DFT results

Formula  Space group  Case  Functional  Remark  Result
SbIn3S6  P21/m  -  r2SCAN  -  formation enthalpy -0.62 eV atom⁻¹
HfGeSe  P4/nmm  point defect Br(Se), 1 in 16  HSE06  doubtful: it includes the strain energy of another functional's geometry  substitution energy E_sub 1.51 eV
HfV2Mo3Si3  Amm2  -  BEEF-vdW  -  DOS near E_F (about ±0.4 eV) 0.721 states/eV per atom; ΔE_mix vs. P-62m HfMoSi and P-62m VMoSi 26.06 meV atom⁻¹
CsHSe  -  thin (100)-oriented layer, about 10 Å thick (on the ordered crystal's own axes), with Tl for the outermost Cs  r2SCAN  -  EA 2.55 eV
Ni2In3Au5Ag2  Imm2  -  optPBE-vdW  doubtful: it includes the strain energy of another functional's geometry  ΔE_mix vs. P4/mmm NiAu4Ag and P4/mmm NiIn4Ag -76.69 meV atom⁻¹
TiW7  Im-3m  -  optB88-vdW  -  DOS near E_F (about ±0.4 eV) 0.451 states/eV per atom
TiNb2Sn(110) surface  F-43m  4.6 Å film  MACE-MPA-0 (machine-learned potential)  -  surface energy γ 1.54 J/m^2
Cr4Ga  I4/m  vanadium incorporated on the Cr sublattice, 5% V  HSE06  doubtful: the average over energy may be far from the value at the Fermi level itself, and can even change the other way  DOS near E_F (about ±0.4 eV) 0.430 states/eV per atom
Ba2HfMoO6  Fm-3m  -  r2SCAN  -  DOS near E_F (about ±0.4 eV) 0.280 states/eV per atom; spin polarization P close to the Fermi level 99.30 %; largest on-site spin moment 1.236 μB
CsBC4N4  C2/c  Cd substituting for B, 1 in 4  PBEsol  -  substitution energy E_sub 5.22 eV
SrCo2GeN(100) surface  Cmcm  5.8 Å film  r2SCAN+rVV10  -  work function φ 3.77 eV
Zr6PdSe2(10-10) surface  P-62m  6.4 Å film  r2SCAN  -  theoretical energy band gap 0.00 eV